DFT results

Compound & Space group & Case & Functional & Remark & Result & measured \\
\hline
YGe$_{3}$ & Cmcm, no. 63 & +1% axial strain in the [010] direction & optB86b-vdW & - & computed band gap 0.00 eV & - \\
GaBr$_{2}$I & P6$_{3}$/mmc, no. 194 & -1% (11$\bar{2}$0) biaxial strain & r2SCAN meta-GGA & - & average ε$_{∞}$ 4.672; zero-frequency electronic refractive index (directional average) 2.162 & - \\
Mg4Ga4PN3 & I4mm & - & r2SCAN meta-GGA & - & mass density 4.294 g/cm3; mean nearest-neighbour (NN) spacing 2.027 angstrom; lattice constant a 4.727 angstrom; cell length c 15.55 angstrom; ⟨d$_{NN}$⟩ for N 1.862 angstrom; ⟨d$_{NN}$⟩ for P 2.214 angstrom & - \\
CdScS2 & R-3m & - & AM05 & - & computed band gap 0.00 eV & - \\
Mg$_{3}$Zn$_{3}$S$_{4}$Se$_{2}$ & P4mm, no. 99 & - & BEEF-vdW & - & computed direct gap E$_{g}$,dir 0.863 eV & - \\
BeZnSe2 & Pmc21 & - & DFT (PBEsol) & - & volume per atom 19.5 Å³/atom & - \\
Fr$_{2}$CaCl$_{4}$ & I4/mmm, no. 139 & - & r2SCAN meta-GGA & doubtful & m$_{h}$* (harmonic average over directions) 3.120 m_0 & - \\
Co$_{4}$HfV$_{3}$ & Im$\bar{3}$m, no. 229 & - & HSE06 hybrid DFT & - & E$_{form}$ -0.32 eV/atom & - \\
Al$_{2}$SiO & I$\bar{4}$2d, no. 122 & - & r2SCAN meta-GGA & - & mass density 2.629 g/cm3; mean nearest-neighbour (NN) spacing 2.072 angstrom; lattice constant a 4.880 angstrom; cell length c 10.40 angstrom; average nearest-neighbor distance at the 4-coordinate O site 1.958 angstrom & - \\
ZrAg$_{3}$ & P6$_{3}$/mmc, no. 194 & - & EAM (force field) & - & bulk modulus 108 GPa & - \\
PtCl3I & C2/m & +2.4% biaxial strain in the (001) plane & TASK & - & computed band gap 0.69 eV & - \\
Mg$_{2}$AgSb & Fm$\bar{3}$m, no. 225 & - & PET-MAD-S 1.6 (machine-learned potential) & - & elastic tensor component C$_{11}$ 51.52 GPa; elastic tensor component C$_{12}$ 58.01 GPa; elastic tensor component C$_{44}$ 7.89 GPa & - \\
ScBi2O4Br & P4/mmm & - & PBE0-1/3+SOC & - & computed direct gap E$_{g}$,dir 3.927 eV & - \\
MgLa$_{3}$O & Pm$\bar{3}$m, no. 221 & - & HSE06 hybrid DFT & doubtful: it includes the strain energy of another functional's geometry & E$_{form}$ -1.27 eV/atom & - \\
LiZrPtIn & F$\bar{4}$3m, no. 216 & - & r2SCAN meta-GGA & - & volume per atom 17.2 Å³/atom & - \\
MgIrAgIn & F-43m & - & HSE06 hybrid DFT & - & computed band gap 0.00 eV & - \\
gallium sesquioxide & R3m, no. 160 & - & DD-r²SCANH & - & computed direct gap E$_{g}$,dir 4.935 eV & Ga2O3 (β, C2/m): smallest direct gap 4.9 eV (ARPES) \\
HfNbPd4 & Pmmm & - & TM & - & electronic DOS in a window of about ±0.2 eV centered on the Fermi energy 0.459 states/eV per atom & - \\
cesium hexafluoroaurate(V) & R$\bar{3}$m, no. 166 & +1% (0001) biaxial strain & r²SCAN+SOC & - & volume per atom 18.9 Å³/atom & - \\
Zn$_{2}$SnSiO$_{6}$ & R3, no. 146 & +3.6% (11$\bar{2}$0) biaxial strain, out-of-plane dimension fixed & r2SCAN meta-GGA & - & ε$_{s}$ 24.2 & - \\
Ir$_{10}$NiPt & I4/mmm, no. 139 & - & HSE12s & - & volume per atom 13.7 Å³/atom & - \\
K$_{2}$AgLiTeSe & I2$_{1}$2$_{1}$2$_{1}$, no. 24 & - & BEEF-vdW & doubtful: it includes the strain energy of another functional's geometry & E$_{form}$ -0.91 eV/atom & - \\
Zr$_{4}$C$_{2}$SbS & P$\bar{6}$m2, no. 187 & - & r2SCAN meta-GGA & - & electron-phonon resistivity at 300 K 33.7 μΩ-cm & - \\
Y$_{2}$SeS & R3m, no. 160 & - & DFT (PBEsol) & - & lattice constant a 3.852 angstrom; cell length c 20.41 angstrom; mass density 5.486 g/cm3; mean nearest-neighbour (NN) spacing 2.740 angstrom & - \\